Within r2SCAN, the (110) surface of Ba2SrUO6 (space group Fm-3m) (remark: perhaps lowered by a distortion) is found to have a surface energy of 0.85 J/m².
SiSe2 (space group I41/acd) was studied in r2SCAN, where its net magnetic moment equals 0.00 μB per atom.
Within r2SCAN, CaAcCu4 (space group Immm) is found to have a formation energy of -0.13 eV per atom.
YWO4 (space group Cmmm) was studied in r2SCAN+U, where its formation energy equals -2.91 eV per atom.
Ca12Ga11Si12AsN36 (space group P1) was studied in r2SCAN, where its formation energy equals -1.13 eV per atom.
Within r2SCAN+rVV10, Cs2AgLaCl6 (space group Fm-3m) is found to have a bulk modulus of 29 GPa.
Within r2SCAN, Y8Al3N6 (space group P-3m1) is found to have a formation energy of -1.47 eV per atom.
La4Ga2O (space group I4/mmm) was studied in r2SCAN+rVV10, where its shear modulus equals 25 GPa and its Young's modulus equals 65 GPa.
Interstitial H in WN2 (space group P6422) was studied in r2SCAN, against HSE06's band edges, where its formation energy of interstitial H⁺ at the valence-band top equals -1.24 eV.
Within r2SCAN, Co4IrPd4 (space group I4/mmm) is found to have a volume of 13.2 Å³ per atom.
Within HSE06, Al4Ge3Sb4SiO24 (space group Pmm2) is found to have a calculated band gap of 4.14 eV.
Be4Si4SbAs7 (space group P1) was studied in r2SCAN, where its net magnetic moment equals 0.00 μB per atom.